DFT (r2SCAN) gives Sr3Au2 [R-3] a lightness in the CIE L*a*b* color space of 86, an a* of -1, a b* coordinate in CIELAB colour space of 6 and a chroma C* of 6. r2SCAN+U gives KNi(CO3)2 [R-3] a lightness in the CIE L*a*b* color space of 26, an a* of 5, a b* coordinate in CIELAB colour space of -7 and a chroma C* of 9. DFT (r2SCAN) gives LaZn13 [Fm-3c] a lightness in the CIE L*a*b* color space of 85, an a* of -1, a b* coordinate in CIELAB colour space of -1 and a chroma C* of 2. DFT (r2SCAN) gives Nb3Ru2Ir [Cmmm] a lightness in the CIE L*a*b* color space of 83, an a* of -1, a b* coordinate in CIELAB colour space of 2 and a chroma C* of 2. DFT (r2SCAN) predicts that ZrCuSi [Pnma] has a lightness in the CIE L*a*b* color space of 75, an a* of 0.00, a b* coordinate in CIELAB colour space of 3 and a chroma C* of 3. DFT (r2SCAN) predicts that Nb14IrPt [Cmmm] has a lightness in the CIE L*a*b* color space of 84, an a* of -1, a b* coordinate in CIELAB colour space of 7 and a chroma C* of 7. DFT (r2SCAN) gives Y2Ni5Cu5 [Pmmm] a lightness in the CIE L*a*b* color space of 82, an a* of -2, a b* coordinate in CIELAB colour space of 0.00 and a chroma C* of 2. DFT (r2SCAN) predicts that ScNi2In [P63/mmc] has a lightness in the CIE L*a*b* color space of 71, an a* of 10, a b* coordinate in CIELAB colour space of -3 and a chroma C* of 10. DFT (r2SCAN) predicts that Ti6RuAl [C2/m] has a lightness in the CIE L*a*b* color space of 80, an a* of 1, a b* coordinate in CIELAB colour space of -1 and a chroma C* of 1. DFT (r2SCAN) gives NbW2Mo8 [C2/m] a lightness in the CIE L*a*b* color space of 81, an a* of 2, a b* coordinate in CIELAB colour space of -1 and a chroma C* of 2. DFT (r2SCAN) gives YbAu3 [Pmmn] a lightness in the CIE L*a*b* color space of 86, an a* of -3, a b* coordinate in CIELAB colour space of 13 and a chroma C* of 14. DFT (r2SCAN) predicts that BaInSn [P63/mmc] has a lightness in the CIE L*a*b* color space of 77, an a* of 1, a b* coordinate in CIELAB colour space of 3 and a chroma C* of 3. DFT (r2SCAN) predicts that Zr4PdZn [P4/mmm] has a lightness in the CIE L*a*b* color space of 81, an a* of 0.00, a b* coordinate in CIELAB colour space of -2 and a chroma C* of 2. DFT (r2SCAN) predicts that ZrNiZnAl [F-43m] has a lightness in the CIE L*a*b* color space of 71, an a* of 7, a b* coordinate in CIELAB colour space of -6 and a chroma C* of 10. DFT (r2SCAN) gives Mg6HgCd2 [P-62m] a lightness in the CIE L*a*b* color space of 94, an a* of 0.00, a b* coordinate in CIELAB colour space of 0.00 and a chroma C* of 0.00. DFT (r2SCAN) gives CaAuZnAl2 [I4mm] a lightness in the CIE L*a*b* color space of 82, an a* of 1, a b* coordinate in CIELAB colour space of 2 and a chroma C* of 2. DFT (r2SCAN) predicts that CaLaIn [P3m1] has a lightness in the CIE L*a*b* color space of 78, an a* of -1, a b* coordinate in CIELAB colour space of 7 and a chroma C* of 7. DFT (r2SCAN) predicts that NbWMo [Fmm2] has a lightness in the CIE L*a*b* color space of 81, an a* of 2, a b* coordinate in CIELAB colour space of 0.00 and a chroma C* of 2. DFT (r2SCAN) predicts that HfGeSi [Cmcm] has a lightness in the CIE L*a*b* color space of 77, an a* of 3, a b* coordinate in CIELAB colour space of 0.00 and a chroma C* of 3. DFT (r2SCAN) gives YPtAl11 [C2/m] a lightness in the CIE L*a*b* color space of 90, an a* of 1, a b* coordinate in CIELAB colour space of 1 and a chroma C* of 2. DFT (r2SCAN) predicts that Au4GaSn [C2/m] has a lightness in the CIE L*a*b* color space of 87, an a* of 1, a b* coordinate in CIELAB colour space of 2 and a chroma C* of 2. DFT (r2SCAN) predicts that ordered Hf0.8Zr0.2Rh [P4/mmm] has a lightness in the CIE L*a*b* color space of 70, an a* of 11, a b* coordinate in CIELAB colour space of 12 and a chroma C* of 16. DFT (r2SCAN) gives Y3Ir7Zn2 [R-3m] a lightness in the CIE L*a*b* color space of 83, an a* of 3, a b* coordinate in CIELAB colour space of 3 and a chroma C* of 4. r2SCAN+rVV10 gives Sn3SeS2 [P-3m1] a lightness in the CIE L*a*b* color space of 81, an a* of 0.00, a b* coordinate in CIELAB colour space of -4 and a chroma C* of 4. DFT (r2SCAN) predicts that Ba2Sr [I4/mmm] has a lightness in the CIE L*a*b* color space of 78, an a* of 3, a b* coordinate in CIELAB colour space of 5 and a chroma C* of 6. DFT (r2SCAN) gives Zr10Ga6N [P-31m] a lightness in the CIE L*a*b* color space of 75, an a* of 2, a b* coordinate in CIELAB colour space of 4 and a chroma C* of 5. DFT (r2SCAN) gives Rh3InPbS2 [R-3m] a lightness in the CIE L*a*b* color space of 74, an a* of 4, a b* coordinate in CIELAB colour space of 9 and a chroma C* of 10. r2SCAN+rVV10 predicts that Sr2RhIrSi2 [P-4m2] has a lightness in the CIE L*a*b* color space of 71, an a* of 1, a b* coordinate in CIELAB colour space of 12 and a chroma C* of 12. DFT (r2SCAN) predicts that Sc3SiN2 [P63/mmc] has a lightness in the CIE L*a*b* color space of 74, an a* of 0.00, a b* coordinate in CIELAB colour space of 4 and a chroma C* of 4. DFT (r2SCAN) gives Fe2WAl [P4/mmm] a lightness in the CIE L*a*b* color space of 76, an a* of -1, a b* coordinate in CIELAB colour space of 2 and a chroma C* of 2. DFT (r2SCAN) gives Cr3Rh [Pm-3n] a lightness in the CIE L*a*b* color space of 81, an a* of 0.00, a b* coordinate in CIELAB colour space of 0.00 and a chroma C* of 0.00. DFT (r2SCAN) predicts that PaSc2Fe2 [Immm] has a lightness in the CIE L*a*b* color space of 81, an a* of 1, a b* coordinate in CIELAB colour space of 3 and a chroma C* of 3.